Computed values

Task: estimate the DFT (r2SCAN) result for an H atom (neighbours Ga at 1.70 Å (which has 4 O), In at 1.98 Å (5 O); nearest O at 2.39 and 2.56 Å) at an O vacancy holding two H (charge 0; as two H on metals; the missing O was bonded to 2 In and 2 Ga; nearest metals Ga at 1.8 Å, In at 2.1 Å, Ga at 2.4 Å, In at 2.5 Å and In at 3.6 Å) in melt-quenched amorphous InGaZnO4 (quench rate 270 K/ps) (remark: such values missed their lab check, which had only other elements; a learned potential made the glass).
Answer: ²H QCC (C_Q) 0.071 MHz and EFG asymmetry parameter η 0.07